Simulation summary

RPBE run on Cs3Au2 (space group Pnma), (100) surface (remark: relaxed again to a c axis 9% longer than its try's) finished: ΔE_H (RPBE) = -0.07 eV
r²SCAN+rVV10 run on Mg4Se3S (space group R3m), (11-20) surface finished: surface energy γ = 0.65 J m-2
r²SCAN+rVV10 run on monoclinic In2Se5 (space group C2/m, no. 12), neutral missing Se atom (v_Se) finished: vacancy-induced change in total magnetic moment = 0.00 μ_B
r2SCAN run on PtCu6 (space group R-3m), (10-14) surface finished: surface energy γ = 1.73 J m-2
HSE06 run on AlTaO4 (space group C2/m) finished: theoretical energy gap = 5.75 eV
the study of doping limits (r²SCAN, against HSE06's band edges) run on ilmenite-type magnesium metastannate finished: n-type doping limit below the CBM = 0.115 eV, p-type doping limit above the VBM = 2.02 eV
r2SCAN run on hexagonal ordered Ga0.5Al0.5Te (space group P-6m2, no. 187), neutral missing Ga atom (v_Ga) finished: vacancy-induced change in total magnetic moment = 0.30 μ_B
derived from a search for surface states (r²SCAN) run on chalcopyrite BeGeAs2 (remark: may differ on a face or cut of like energy) finished: semi-local surface gap normalised to the bulk value, Eg,surf/Eg,bulk = 49 %
r²SCAN+rVV10 run on triclinic Ag18Bi5AuSe18 (space group P1, no. 1) finished: total magnetic moment per atom = 0.00 μ_B/atom
r2SCAN run on monoclinic ZrFe15P64 (space group C2, no. 5) finished: mean atomic volume = 14.4 Å³/atom
r2SCAN run on melilite-type Na2ZnV2O7, (001) surface plane finished: ionization potential = 5.78 eV
r²SCAN+rVV10 run on triclinic Cu7Zn4Ge (space group P-1, no. 2) finished: shear modulus of elasticity = 36 GPa, elastic modulus = 99 GPa